Computed values

- LaRu4Bi12 (No. 204): r2SCAN+rVV10 calculated band gap 0.00 eV
- K2NaPO4 (No. 82): HSE06 calculated band gap 5.92 eV
- Hf3ZrO8 (I-42m): HSE06 calculated band gap 6.15 eV
- PuRuAsH2 (No. 63): HSE06 calculated band gap 0.00 eV